DFT results

* AgCu2In (R-3m), at 4.5 GPa: PBEsol average DOS within approximately ±0.2 eV of the Fermi level 0.264 states/eV per atom
* YLaAl₂O₆ (P3̄m1): SevenNet-0+D3(BJ) (machine-learned potential) volume per atom 12.7 Å³/atom
* LuNbO₄ (P4̄m2): r²SCAN+D3(BJ)-ATM (remark: without LO-TO splitting) highest Γ-point phonon frequency 661 1/cm
* Na₂CoV₃O₁₀ (Pm): r²SCAN highest spin moment of any atom 2.810 μB